compound & space group & functional & result \\
\hline
MgCo$_{2}$B$_{2}$ & #139 & HSE06 & D(E) averaged from about 0.2 eV below to about 0.2 eV above E$_{F}$ 0.128 states/eV per atom \\
Ag2Zn4AlGaSe8 & Amm2 & r2SCAN & E$_{form}$ -0.73 eV atom⁻¹ \\